{"compound": "Ti6SnSb2", "system": "(10-10)-cut slab, thickness ≈ 12 Å, indices referred to the ordered cell, Ta substituted for the outermost Ti", "method": "SG4", "DOS near EF (about ±0.2 eV) [states/eV per atom]": 0.906}
{"compound": "Nb2Se", "space_group": "P4/nmm", "system": "sheet, 2 layers", "method": "rev-vdW-DF2", "DOS near EF (about ±0.2 eV) [states/eV per atom]": 0.660}
{"compound": "NdRh2B2C", "space_group": "#139", "method": "DFT-PBEsol", "DOS near EF (about ±0.2 eV) [states/eV per atom]": 1.417, "spin polarisation in the vicinity of the Fermi level [%]": 74.85, "maximum site-projected spin moment [μB]": 2.993}
{"compound": "Sr2Sn2Bi", "space_group": "#65", "system": "(110) surface plane, 13.1 Å thick", "method": "HISS", "DOS near EF (about ±0.2 eV) [states/eV per atom]": 0.333}
{"compound": "IrSn4", "space_group": "#125", "system": "(100) surface plane, 12.7 Å thick", "method": "DFT-PBEsol", "remark": "doubtful", "DOS near EF (about ±0.2 eV) [states/eV per atom]": 0.552}
{"compound": "SrY4Se5", "space_group": "#12", "system": "(110) surface plane, 7.7 Å thick", "method": "r2SCAN+SOC", "DOS near EF (about ±0.2 eV) [states/eV per atom]": 0.568}
{"compound": "NbV2C2", "space_group": "#166", "system": "(11-20) surface plane, 9.0 Å thick", "method": "DFT-HSE06", "DOS near EF (about ±0.2 eV) [states/eV per atom]": 0.453}
{"compound": "Mg2RhAu", "space_group": "#225", "system": "(110) surface plane, 8.9 Å thick", "method": "r2SCAN+SOC", "DOS near EF (about ±0.2 eV) [states/eV per atom]": 0.428}
{"compound": "SrMoNiP2", "space_group": "#119", "system": "(100) surface plane, 3.9 Å thick", "method": "DFT-PBEsol", "DOS near EF (about ±0.2 eV) [states/eV per atom]": 0.491, "spin polarisation in the vicinity of the Fermi level [%]": -35.86}
{"compound": "TaV2Co5", "space_group": "#139", "system": "(100) surface plane, 9.0 Å thick", "method": "BEEF-vdW", "DOS near EF (about ±0.2 eV) [states/eV per atom]": 1.311}
{"compound": "Sn3Te", "space_group": "P4/mmm", "method": "r2SCAN+SOC", "DOS near EF (about ±0.2 eV) [states/eV per atom]": 0.424}
{"compound": "LaCu2GaGe", "space_group": "#129", "system": "(100) surface plane, 6.3 Å thick", "method": "DFT (LDA)", "remark": "doubtful", "DOS near EF (about ±0.2 eV) [states/eV per atom]": 0.639}
{"compound": "NbRh3", "space_group": "#221", "system": "(311) surface plane, 5.8 Å thick", "method": "DFT-r2SCAN", "DOS near EF (about ±0.2 eV) [states/eV per atom]": 0.982}
{"compound": "Cu3In", "space_group": "I4/mmm", "system": "(100) surface, 7.6 Å film", "method": "r2SCAN+SOC", "remark": "doubtful", "DOS near EF (about ±0.2 eV) [states/eV per atom]": 0.311}
{"compound": "SrNi2Ga2", "system": "(101)-cut slab, thickness ≈ 12 Å, indices referred to the ordered cell, In substituted for the outermost Ga", "method": "DFT-r2SCAN", "remark": "doubtful", "DOS near EF (about ±0.2 eV) [states/eV per atom]": 0.525}
{"compound": "Y3Co2", "space_group": "P-3m1", "system": "(10-11) surface, 9.8 Å film", "method": "DFT (LDA)", "DOS near EF (about ±0.2 eV) [states/eV per atom]": 0.766}
{"compound": "Ca2CuO3 (dicalcium cuprate)", "space_group": "#71", "system": "(100) surface plane, 4.8 Å thick", "method": "DFT-PBEsol", "DOS near EF (about ±0.2 eV) [states/eV per atom]": 0.326}
{"compound": "Sc2IrCo", "space_group": "#225", "system": "(110) surface plane, 8.9 Å thick", "method": "BEEF-vdW", "DOS near EF (about ±0.2 eV) [states/eV per atom]": 0.804, "spin polarisation in the vicinity of the Fermi level [%]": -27.48, "maximum site-projected spin moment [μB]": 0.940}
{"compound": "CrAl", "space_group": "#129", "system": "(101) surface plane, 10.6 Å thick", "method": "DFT-HSE06", "DOS near EF (about ±0.2 eV) [states/eV per atom]": 0.344}
{"compound": "ZrGe (zirconium monogermanide)", "space_group": "#62", "system": "(110) surface plane, 6.8 Å thick", "method": "BEEF-vdW", "DOS near EF (about ±0.2 eV) [states/eV per atom]": 0.682}
{"compound": "ZrZn2Sb", "space_group": "I-4m2", "method": "vdW-DF3-opt2", "DOS near EF (about ±0.2 eV) [states/eV per atom]": 0.391, "Fermi-surface average of vF [10⁵ m/s]": 4.966}
{"compound": "ScGeO", "space_group": "#129", "system": "(100) surface plane, 7.4 Å thick", "method": "DFT-HSE06", "DOS near EF (about ±0.2 eV) [states/eV per atom]": 0.239}
{"compound": "MgLaCu", "space_group": "#189", "method": "EV93", "DOS near EF (about ±0.2 eV) [states/eV per atom]": 0.939}
{"compound": "Nb4W5Mo", "space_group": "#123", "method": "optPBE-vdW", "DOS near EF (about ±0.2 eV) [states/eV per atom]": 0.514}